We ran r²SCAN+rVV10 on a film of ScPt3(111) on YOF(0001) (remark: this method failed a lab check: work of separation) and found that its work of separation is 0.80 J/m².
We ran r²SCAN+rVV10 on a film of TiSb2(101) on TiSi2(001) [Cmcm] and found that its work of separation is 1.75 J/m², its shortest distance across is 2.56 Å and its contact potential is -0.23 eV.
When a film of HgCdTe2(112) [zincblende (110)] on tetragonal ZrO2(100) is calculated with r²SCAN+rVV10, the work of separation is 0.47 J/m², the shortest distance across is 2.27 Å and the interface dipole is 1.12 eV.
We ran r²SCAN+rVV10 on P-3m1 SiTe2(10-10) on Fm-3m Rh2P(111) and found that its work of separation is 1.80 J/m², its shortest distance across is 2.33 Å and its contact potential is 0.04 eV.